First-principles data

MgAgGaS₃ (magnesium silver gallium sulfide) (Cm, No. 8) was studied in DFT-r2SCAN, where its max. Γ phonon freq. (computed cell) equals 394.5 cm⁻¹.
Within DFT-HSE06, ZnInAlSe₃S (P1, No. 1) is found to have a max. Γ phonon freq. (computed cell) of 422.3 cm⁻¹ and an enthalpy of mixing ΔH_mix from the I-4 end members ZnInAlS₄ and ZnInAlSe₄ of 3.082 meV atom⁻¹.
BaSrO₂ (barium strontium oxide) (Pmma, No. 51) was studied in DFT-r2SCAN, where its max. Γ phonon freq. (computed cell) equals 471.5 cm⁻¹.
Within PET-OMAD-S (machine-learned potential), SrCaRu2SiGe (P4mm) is found to have a max. Γ phonon freq. (computed cell) of 370.5 cm⁻¹ and an enthalpy of mixing ΔH_mix from the P4mm end members SrCaRu₂Ge₂ and SrCaRu₂Si₂ of -6.246 meV atom⁻¹.
Within MACE-MPA-0 (machine-learned potential), Ca6HfO8 (Fm-3m) is found to have a max. Γ phonon freq. (computed cell) of 595.7 cm⁻¹.
Te2P2Se (C2/m) was studied in r2SCAN+D3(BJ), where its max. Γ phonon freq. (computed cell) equals 331.5 cm⁻¹.
Within PET-OMat-S (machine-learned potential), Sc₄Al₃Ga intermetallic (Cm, No. 8) is found to have a max. Γ phonon freq. (computed cell) of 332.1 cm⁻¹.
Al2In2NP2As (Pm) was studied in DFT-r2SCAN, where its max. Γ phonon freq. (computed cell) equals 677.6 cm⁻¹ and its enthalpy of mixing ΔH_mix from the Pm end members Al₄NP₂As and In₄NP₂As equals -49.81 meV atom⁻¹.
Within MACE-MPA-0 (machine-learned potential), La₂MnO₄ (lanthanum manganese oxide) (I4/mmm, No. 139) (at 16 GPa) (remark: doubtful: it relaxed to a cell whose proportions differ from the given one's by over 8%) is found to have a max. Γ phonon freq. (computed cell) of 531.9 cm⁻¹.
Within r2SCAN+D3(BJ)-ATM, Cs2HfCl6 (Fm-3m) is found to have a max. Γ phonon freq. (computed cell) of 328.4 cm⁻¹.
KBeBr₃ (potassium beryllium bromide) (Cmc2₁, No. 36) was studied in PET-OMat-S+D3(BJ) (machine-learned potential) (remark: doubtful: it relaxed to a cell whose proportions differ from the given one's by over 8%), where its max. Γ phonon freq. (computed cell) equals 542.4 cm⁻¹.
Cs2SrSn2Se2S2 (C2/m) was studied in DFT-r2SCAN, where its max. Γ phonon freq. (computed cell) equals 282.7 cm⁻¹.
Cs2Pt3Se4 (Fmmm) was studied in BEEF-vdW, where its max. Γ phonon freq. (computed cell) equals 219.3 cm⁻¹.
Within PET-OMAD-S+D3(BJ) (machine-learned potential), In3GaAs4 (Pmm2) is found to have a max. Γ phonon freq. (computed cell) of 249.6 cm⁻¹.
Within DFT-r2SCAN, HgMg₃STe₃ (C2, No. 5) (on the lattice of HgMn3STe3) (remark: doubtful) is found to have a max. Γ phonon freq. (computed cell) of 350.2 cm⁻¹.
TiSe3 (P21/m) was studied in r2SCAN+D3(BJ), where its max. Γ phonon freq. (computed cell) equals 338.5 cm⁻¹.
BaCN2 (C2/m) was studied in DFT-PBEsol, where its max. Γ phonon freq. (computed cell) equals 2008 cm⁻¹.
Ba₂CaB₂Se₅S (P1, No. 1) was studied in DFT-HSE06, where its max. Γ phonon freq. (computed cell) equals 830.7 cm⁻¹ and its enthalpy of mixing ΔH_mix from the C2/m end members Ba₂CaB₂S₆ and Ba₂CaB₂Se₆ equals 1.626 meV atom⁻¹.
Cs₂RbAuC₄N₄ (Cc, No. 9) was studied in DFT-HSE06, where its max. Γ phonon freq. (computed cell) equals 2188 cm⁻¹ and its enthalpy of mixing ΔH_mix from the R3c end members Cs₃AuC₄N₄ and Rb₃AuC₄N₄ equals 1.760 meV atom⁻¹.
PbGeSi₄ (Cm, No. 8) was studied in DFT-HSE06, where its max. Γ phonon freq. (computed cell) equals 510.4 cm⁻¹.
NbCo₂Si₂ (niobium cobalt silicide) (I4/mmm, No. 139) was studied in SevenNet-0 (machine-learned potential), where its max. Γ phonon freq. (computed cell) equals 517.3 cm⁻¹.
Ca₂Mg₃InZn₆ intermetallic (I4mm, No. 107) was studied in PET-OMAD-S (machine-learned potential), where its max. Γ phonon freq. (computed cell) equals 236.6 cm⁻¹.
K₂PtSeS (C2/c, No. 15) was studied in DFT-r2SCAN, where its max. Γ phonon freq. (computed cell) equals 311.4 cm⁻¹ and its enthalpy of mixing ΔH_mix from the Immm end members K₂PtSe₂ and K₂PtS₂ equals 7.677 meV atom⁻¹.
Within DFT-r2SCAN, Hg₂TeSe (P-4m2, No. 115) is found to have a max. Γ phonon freq. (computed cell) of 154.7 cm⁻¹ and an enthalpy of mixing ΔH_mix from the F-43m end members HgTe and HgSe of 11.56 meV atom⁻¹.
Within DFT-r2SCAN, SrCaAs₂ (strontium calcium arsenide) (P-6m2, No. 187) is found to have a max. Γ phonon freq. (computed cell) of 229.5 cm⁻¹.
Within DFT-HSE06, Ag3C3N3Te2S (Cm) is found to have a max. Γ phonon freq. (computed cell) of 2268 cm⁻¹ and an enthalpy of mixing ΔH_mix from the R3m end members AgCNS and AgCNTe of 3.490 meV atom⁻¹.
CdAlGeN₃ (P2₁, No. 4) was studied in DFT-HSE06, where its max. Γ phonon freq. (computed cell) equals 828.2 cm⁻¹.
L12 Pt₃Cu (Pm-3m, No. 221) was studied in DFT-PBEsol, where its max. Γ phonon freq. (computed cell) equals 228.6 cm⁻¹.
ZrBiSe (C2/m) was studied in DFT-r2SCAN, where its max. Γ phonon freq. (computed cell) equals 220.0 cm⁻¹.
Within PET-OMat-S (machine-learned potential), BaTiS3 (R-3c) is found to have a max. Γ phonon freq. (computed cell) of 399.7 cm⁻¹.
Sr₃Zn₂O₅ (strontium zinc oxide) (Immm, No. 71) was studied in DFT-r2SCAN, where its max. Γ phonon freq. (computed cell) equals 528.2 cm⁻¹.
Within DFT-PBEsol, CaMg2N2 (P-3m1) is found to have a max. Γ phonon freq. (computed cell) of 528.8 cm⁻¹.